DFT results

A neutral In vacancy in YInSe3 (space group R-3) (30-atom cell) was studied in r²SCAN, where its total magnetic moment per cell equals 3 μ_B and its max. atomic spin moment m_s equals 0.356 μ_B. Ga substituting for Zn (site 3 of 6) in Mg2Zn6S5Se3 (space group P3m1) (1 in 18) was studied in r2SCAN+D3(BJ) (remark: doubtful: the moment doesn't fit the electron count, so bands are partly filled on this k-mesh), where its theoretical maximum bandgap in the neighbourhood of the Fermi energy equals 1.527 eV and its theoretical highest occupied to lowest unoccupied eigenvalue gap equals 0.000 eV. Silicon incorporated on the gallium sublattice (SiGa) (4-fold site) in Ca2TaIr4Ga3 (space group C222, orthorhombic) (1 of 9 replaced) was studied in BLYP, where its density of states N(E) averaged over approximately E_F ± 0.4 eV equals 0.500 states/eV per atom. A 2D sheet of CdSnSCl2 (space group Cmcm, orthorhombic) (N = 2 layers) was studied in LDA, where its hole effective mass (harmonic mean over directions) equals 2.051 m_e. Within r²SCAN, RuBiPb (space group Fdd2) is found to have a density of 11.73 g/cm^3, a mean distance to the closest neighbouring atom of 2.709 Å, an a of 13.04 Å, a cell length b of 13.47 Å, a lattice parameter c of 6.666 Å and an average distance from Bi to its 6 nearest neighbors of 3.028 Å. In the lab, SnO2 (P42/mnm) shows a band gap of 3.54 eV (rutile, 298 K, direct). Within DSH, rutile SnO2 (space group P4_2/mnm, tetragonal) is found to have a theoretical maximum bandgap in the neighbourhood of the Fermi energy of 4.125 eV and a theoretical highest occupied to lowest unoccupied eigenvalue gap of 4.125 eV. Ti3WAl2C2 (space group P3m1, trigonal) was studied in GGA-PBEsol, where its V/N equals 13 Å^3/atom. A neutral vacancy on the tin sublattice (VSn) in SnGe9Si2 (space group P-4m2, tetragonal) (48-atom cell, μ_i = μ_i(pure element)) was studied in GGA-PBEsol (remark: doubtful), where its formation energy equals 1.4 eV. Within GGA-PBEsol, a neutral vacancy on the nickel sublattice (VNi) (site 3 of 4) in Ca3Ni8In (space group R3m, rhombohedral) (36-atom cell, μ_i = μ_i(pure element)) is found to have a formation energy of 1.4 eV. A neutral Se-on-Ir antisite in La8Ir3Te4Se (space group R-3m) (32-atom cell) was studied in GGA-PBEsol, where its density of states N(E) averaged over approximately E_F ± 0.4 eV equals 0.708 states/eV per atom. The (110) surface of TaCoNiAl (space group F-43m) (6.3 Å film) was studied in SOGGA (remark: doubtful: it includes the strain energy of another functional's geometry), where its surface energy per unit area equals 2.4 J/m². Arsenic incorporated on the oxygen sublattice (AsO) (next to 4 Sc) in ScO2 (space group C2/m, monoclinic) (1 of 16 replaced) was studied in HSE, where its theoretical maximum bandgap in the neighbourhood of the Fermi energy equals 1.831 eV, its theoretical highest occupied to lowest unoccupied eigenvalue gap equals 1.831 eV, its total magnetic moment per cell equals 1 μ_B and its max. atomic spin moment m_s equals 0.172 μ_B. Within HSEsol, a neutral vacancy on the sulfur sublattice (VS) in a sheet of AlSCl (36-atom simulation cell) is found to have a theoretical maximum bandgap in the neighbourhood of the Fermi energy of 3.300 eV and a theoretical highest occupied to lowest unoccupied eigenvalue gap of 3.300 eV. Neutral antisite copper on the platinum sublattice (CuPt) in PtPd4Cu3 (space group Pmma, orthorhombic) (32-atom cell, μ_i = μ_i(pure element)) was studied in HSE (remark: doubtful: it includes the strain energy of another functional's geometry), where its formation energy equals -0.2 eV. The (001) facet of ZrIr2Si (space group Cmcm, orthorhombic) (t_film = 3.4 Å) was studied in r2SCAN+SOC, where its work function equals 4.3 eV. Within rVV10, Te substituting for Se in W3VS7Se (space group P3m1) (1 in 4) is found to have a ΔE_sub of 1.0 eV. Within PET-MAD-S 1.6 (machine-learned potential), NbMoN2 (space group P63/mmc) is found to have a V/N of 10 Å^3/atom. The (10-10) facet of Ti3Ir2In3 (space group P-62m, hexagonal) (t_film = 6.3 Å) was studied in GGA-PBEsol, where its surface energy per unit area equals 2.1 J/m². Within AM05, lutetium incorporated on the scandium sublattice (LuSc) in ScCu5 (space group F-43m, cubic) (1 of 4 replaced) (remark: doubtful: it includes the strain energy of another functional's geometry) is found to have a ΔE_sub of -0.1 eV. The (11-20) facet of CrZrCN (space group R3m, rhombohedral) (t_film = 6.3 Å) was studied in HSE (remark: not the ground state), where its density of states N(E) averaged over approximately E_F ± 0.2 eV equals 0.282 states/eV per atom, its DOS spin polarization near E_F equals 2.00 % and its max. atomic spin moment m_s equals 2.113 μ_B. Within GGA-PBEsol, the (0001) facet of Ta2NbCo9 (space group R-3m, rhombohedral) (t_film = 6.2 Å) is found to have a work function of 5.0 eV. A neutral Hf-on-Ca antisite (site 1 of 2) in Ca2HfZrSb4 (space group P2/m) (32-atom cell) was studied in HISS, where its density of states N(E) averaged over approximately E_F ± 0.4 eV equals 0.217 states/eV per atom. Within HSE, the (100) surface of TaNbWSi6 (space group Fmm2) (4.6 Å film) is found to have a work function of 4.3 eV. Within r2SCAN+D4, nitrogen incorporated on the oxygen sublattice (NO) (3-fold site) in Sr2InSbO6 (space group C2/m, monoclinic) (1 of 18 replaced) (remark: doubtful: it includes the strain energy of another functional's geometry) is found to have a ΔE_sub of 5.1 eV.